Formula & Symmetry & Case & Theory & Remark & Result \\
\hline
GeHfO$_{4}$ & I4$_{1}$/amd & neutral interstitial hydrogen atom ($\mathrm{H_{i}}$), 36-atom cell & rVV10 & - & net spin magnetisation per cell 1.001 Bohr magnetons; largest local magnetic moment (spin contribution) 0.270 Bohr magnetons \\
thortveitite (O$_{7}$Sc$_{2}$Si$_{2}$) & C2/m & chromium on the silicon site (CrSi), 1 in 8 & r2SCAN+rVV10 & - & net spin magnetisation per cell 2 Bohr magnetons; largest local magnetic moment (spin contribution) 1.617 Bohr magnetons \\
Sr2ZnGe2OS6 & P-421m & Bi substituting for S (next to 1 Ge), 1 in 12 & mBJ & - & net spin magnetisation per cell 1 Bohr magnetons; largest local magnetic moment (spin contribution) 0.564 Bohr magnetons \\
AgCu$_{2}$PS$_{4}$ & Pmn2$_{1}$ & iron on the phosphorus site (FeP), 1 in 4 & DFT-PBEsol & - & net spin magnetisation per cell 3 Bohr magnetons; largest local magnetic moment (spin contribution) 2.306 Bohr magnetons \\
Cd5Zn5S8Se2 & Cm & neutral Zn vacancy (site 4 of 5), 40-atom cell & r2SCAN+D3(BJ) & doubtful: the moment doesn't fit the electron count, so bands are partly filled on this k-mesh & net spin magnetisation per cell 1.218 Bohr magnetons; largest local magnetic moment (spin contribution) 0.226 Bohr magnetons \\
Cd$_{3}$Mg$_{3}$S$_{5}$Te & Cm & arsenic on the sulfur site (AsS) (site 3 of 5), 1 in 15 & DFT (LDA) & doubtful & net spin magnetisation per cell 0.914 Bohr magnetons \\
barium bismuth fluoride BaBi$_{2}$F$_{12}$ & P$\bar{1}$ & neutral fluorine vacancy (VF) (site 5 of 6), 30-atom cell & SCAN+rVV10 & - & net spin magnetisation per cell 1 Bohr magnetons; largest local magnetic moment (spin contribution) 0.224 Bohr magnetons \\
polar orthorhombic O$_{2}$Zr & - & calcium on the zirconium site (CaZr), 12.5% Ca & rVV10 & - & net spin magnetisation per cell 0.001 Bohr magnetons; largest local magnetic moment (spin contribution) 0.001 Bohr magnetons \\
indium gallium selenide In$_{3}$GaSe$_{4}$ & R3m & neutral gallium vacancy (VGa), 32-atom cell & rVV10 & doubtful & net spin magnetisation per cell 0.965 Bohr magnetons \\
potassium lithium tantalum oxide KLi$_{3}$Ta$_{4}$O$_{12}$ & Im$\bar{3}$ & germanium on the tantalum site (GeTa), 1 in 8 & DFT-PBEsol & - & net spin magnetisation per cell 0.999 Bohr magnetons; largest local magnetic moment (spin contribution) 0.095 Bohr magnetons \\
Cu$_{2}$GeO$_{4}$ & C2/c & tin on the germanium site (SnGe), 1 in 4 & BEEF-vdW & - & net spin magnetisation per cell 0.000 Bohr magnetons; largest local magnetic moment (spin contribution) 0.584 Bohr magnetons \\
ScAuO3 & Cmmm & neutral Au interstitial, 30-atom cell & DFT (LDA) & - & net spin magnetisation per cell 1.074 Bohr magnetons; largest local magnetic moment (spin contribution) 0.241 Bohr magnetons \\
potassium sodium vanadium oxide KNa$_{2}$VO$_{4}$ & I$\bar{4}$2m & mercury on the sodium site ($\mathrm{Hg_{Na}}$), 1 in 8 & SOGGA & - & net spin magnetisation per cell 1.001 Bohr magnetons; largest local magnetic moment (spin contribution) 0.304 Bohr magnetons \\
PdS$_{2}$Se$_{4}$V$_{2}$ & C2/m & neutral selenium vacancy ($\mathrm{Vac_{Se}}$) (3-fold site), 27-atom cell & DFT-HSE06 & - & net spin magnetisation per cell 3 Bohr magnetons; largest local magnetic moment (spin contribution) 1.338 Bohr magnetons \\
CsBr3 & Pnma & Te substituting for Br (4-fold site), 1 in 24 & DFT-r2SCAN & - & net spin magnetisation per cell 1 Bohr magnetons; largest local magnetic moment (spin contribution) 0.376 Bohr magnetons \\
cesium chromium iodide CsCrI$_{3}$ & Pbcn & chlorine on the iodine site (ClI) (site 1 of 2), 1 in 24 & HSEsol & - & net spin magnetisation per cell 32 Bohr magnetons; largest local magnetic moment (spin contribution) 3.839 Bohr magnetons \\